DFT results

crystal & system & method & remark & ¹⁷O quadrupole coupling constant (C_Q) [MHz] & quadrupole asymmetry parameter η \\
\hline
low-density a-InGaZnO$_4$ model with ρ = 5.24 g·cm⁻³ & O atom (bonded to 2 In and 2 Zn; 2.68 Å from the defect) at an O vacancy holding one H (charge -1; as H on metal; the missing O was bonded to 1 In, 1 Ga and 1 Zn; nearest metals Ga at 1.8 Å, Zn at 2.1 Å, In at 2.3 Å, Zn at 2.9 Å and Zn at 3.2 Å) & r2SCAN & such values missed their lab check; a learned potential made the glass; it may ionize in a larger cell; metals trap two of the electrons, and in HSE06 such forms are almost never as stable as charge +1 & 2.38 & 0.88 \\